DFT results

At the LAK on r²SCAN geometries level, a Zn atom (bonded to 4 O; 3.94 Å from the defect) at interstitial H (charge -1; as H on metal; nearest metals Zn at 1.6 Å, In at 1.8 Å, Ga at 2.5 Å, Zn at 3.0 Å and In at 3.2 Å) in amorphous InGaZnO4 (cooled at 270 K/ps) (remark: such values missed their lab check; a learned potential made the glass; usually not the lowest form at this charge) shows a ⁶⁷Zn NMR quadrupolar coupling parameter C_Q of 23.8 MHz.